Calculated properties

When InSb3Se6(10-2) surface in P21/m is calculated with the study of adsorption in HSE06 (starting from r2SCAN+rVV10's structures) (remark: at this coverage), the adsorption energy E_ads of H at the HSE06 level is 0.93 eV.
When As2Te2Se(0001) surface in R-3m is calculated with the study of adsorption in HSE06 (starting from r2SCAN+rVV10's structures), the adsorption energy E_ads of H at the HSE06 level is 1.09 eV.
When ilmenite-type magnesium metastannate(01-12) surface is calculated with the study of adsorption in HSE06 (starting from r2SCAN's structures), the adsorption energy E_ads of H at the HSE06 level is -0.75 eV.
When ordered Mg0.125Zn0.875O(10-10) surface in P3m1 is calculated with the study of adsorption in HSE06 (starting from r2SCAN's structures), the adsorption energy E_ads of H at the HSE06 level is 0.29 eV.